Computed values

Y₄Ag₄TeSe₇ [P3m1]
functional: r2SCAN
remark: doubtful: the cell and its end members may not have kept one structure
energy of mixing from YAgSe2 and YAgTe2 in the P-3m1 structure: 6.097 meV/atom